CaLaMnRuO6 (space group Pc); r²SCAN+U; electron band mass: 0.86 m_e
CaYGa3 (space group Cmcm); r2SCAN; average Bader volume of Ca: 15.7 Å^3; average Bader volume of Y: 17.4 Å^3; average Bader volume of Ga: 27.1 Å^3
C11H8Br3O7Re (space group P-1); r²SCAN+rVV10; main component V_zz of the EFG tensor at Re: -13.2 ×10²¹ V/m²; quadrupole asymmetry parameter for rhenium: 0.28; magnitude of C_Q(Re): 619 MHz; highest ν_NQR(Re): 183 MHz
CaRuSi2 (space group P2_1/m); r2SCAN; interband imaginary permittivity ε″ at 3 eV: 13; interband imaginary permittivity ε″ at 5 eV: 8.1
K2CuAs (space group Cmcm); HSE06; calculated direct band gap: 2.02 eV; calculated band gap with SOC: 1.87 eV
W2CrFe3 (space group R-3m); r2SCAN; main component V_zz of the EFG tensor at W: 2.16 ×10²¹ V/m²; quadrupole asymmetry parameter for tungsten: 0.00; main component V_zz of the EFG tensor at Cr: -0.58 ×10²¹ V/m²; quadrupole asymmetry parameter for chromium: 0.00; magnitude of C_Q(Cr): 2.09 MHz; highest ν_NQR(Cr): 1.05 MHz
BaU2Te5 (space group I4/mcm); r²SCAN+rVV10; magnitude of the spin contribution to the uranium magnetic moment in the presence of SOC: 2.02 μB
CaZr4S8 (space group R-3m); HSE06; calculated bandgap: 0.00 eV
LaEuIr2B2N2 (space group P4mm); r2SCAN; formation enthalpy: -1.16 eV atom⁻¹
La4YAg5 (space group P4/mmm); r2SCAN; unscreened Drude plasma energy: 4.52 eV; unscreened plasma energy (minimum over polarisation directions): 3.82 eV; lowest volume plasmon energy E_p: 10.92 eV; plasmonic quality factor −ε_1/ε_2 at 633 nm: 0.36; absorptance averaged over the solar spectrum in the opaque limit: 41 %; visible transmittance T_vis at a film thickness of 10 nm: 37 %
Cs2HfCl4F2 (space group C2/m); r²SCAN+rVV10; formation energy relative to the convex hull: 36 meV per atom; cohesive energy per atom: 4.54 eV atom⁻¹; ρ: 4.01 g cm⁻³; formation energy per atom including spin-orbit coupling: -2.838 eV atom⁻¹
NaOsO4 (space group I4_1/a); r2SCAN; average Bader volume of Na: 8.5 Å^3; average Bader volume of Os: 11.6 Å^3; average Bader volume of O: 15.4 Å^3